We ran r2SCAN+U shifted to the HSE06 gap on CaLaFeMoO6 [Pc] and found that its calculated E_onset − Eg is 0.16 eV, its direct absorption edge (α = 10 μm⁻¹) is 1.59 eV, its α_direct at λ = 589 nm is 15 per μm and its ideal PCE at 0.5 μm absorber thickness (direct transitions only) is 27.6 %.